Calculated properties

| formula | space group | case | experimental value | method | remark | result |
|---|---|---|---|---|---|---|
| rhombohedral NiPtO3 (nickel platinum oxide) | R-3 | chlorine-on-oxygen substitution (Cl(O)), 1 in 24 | - | r2SCAN | not the ground state | computed widest band gap in the vicinity of the Fermi level 0.665 eV; computed E_LUMO − E_HOMO 0.504 eV |
| VNb4O12 | P1 | neutral O vacancy (site 12 of 12), 34-atom cell | - | HISS | doubtful | computed widest band gap in the vicinity of the Fermi level 2.299 eV |
| hexagonal FrLuO2 (francium lutetium oxide) | P6_3/mmc | - | - | mBJ | - | computed widest band gap in the vicinity of the Fermi level 3.370 eV; computed E_LUMO − E_HOMO 3.370 eV |
| CaMgGe | P4/nmm | Sb substituting for Ge, 1 in 8 | - | HSE06 | - | computed widest band gap in the vicinity of the Fermi level 0.620 eV; computed E_LUMO − E_HOMO 0.000 eV |
| hexagonal CuLa3SiSe7 | P6_3 | - | - | HSE06 | - | computed widest band gap in the vicinity of the Fermi level 2.339 eV; computed E_LUMO − E_HOMO 2.339 eV |
| trigonal BiSb5Se2Te7 | P3m1 | - | - | r²SCAN+D3(BJ)-ATM | - | computed widest band gap in the vicinity of the Fermi level 0.342 eV; computed E_LUMO − E_HOMO 0.342 eV |
| MgZn6S3Te4 | Cm | P substituting for Te (site 3 of 4), 1 in 12 | - | PBEsol | - | computed widest band gap in the vicinity of the Fermi level 1.035 eV; computed E_LUMO − E_HOMO 0.000 eV |
| trigonal Ba3SrNb2O9 (barium strontium niobium oxide) | P-3m1 | selenium-on-niobium substitution (Se(Nb)), 1 in 4 | - | r2SCAN | - | computed widest band gap in the vicinity of the Fermi level 1.998 eV; computed E_LUMO − E_HOMO 0.500 eV |
| TiGeO4 | P2/c | - | - | r2SCAN | - | computed widest band gap in the vicinity of the Fermi level 2.783 eV; computed E_LUMO − E_HOMO 2.783 eV |
| ordered PtS0.75Se1.25 | - | nanosheet | - | PBEsol | - | computed widest band gap in the vicinity of the Fermi level 1.416 eV; computed E_LUMO − E_HOMO 1.416 eV |
| LiNbO3-type zinc metagermanate | R3c | rhodium-on-germanium substitution (Rh(Ge)), 1 in 8 | - | HSE06 | doubtful | computed widest band gap in the vicinity of the Fermi level 1.686 eV |
| rhombohedral Zn2Cd5S4Se3 | R3m | - | - | HSE06 | - | computed widest band gap in the vicinity of the Fermi level 1.548 eV; computed E_LUMO − E_HOMO 1.548 eV |
| monoclinic Zn3Mo2O9 (zinc molybdenum oxide) | P2_1/m | - | - | sX-LDA | - | computed widest band gap in the vicinity of the Fermi level 4.608 eV; computed E_LUMO − E_HOMO 4.608 eV |
| MgCdZnS3 | Cm | Ga substituting for Cd, 16.7% Ga | - | DD-PBE0 | - | computed widest band gap in the vicinity of the Fermi level 2.378 eV; computed E_LUMO − E_HOMO 0.000 eV |
| monoclinic SiSe2 (silicon(IV) selenide) | P2_1/c | rhenium-on-silicon substitution (Re(Si)) (site 2 of 2), 1 in 8 | undoped SiSe2 (phase not stated): band gap = 2.4 eV | LDA | doubtful | computed widest band gap in the vicinity of the Fermi level 0.404 eV |
| triclinic Ga3InTeSe3 | P1 | neutral gallium vacancy (V(Ga)) (site 5 of 6), 32-atom cell | - | HSE06+D3(BJ) | - | computed widest band gap in the vicinity of the Fermi level 1.189 eV; computed E_LUMO − E_HOMO 0.000 eV |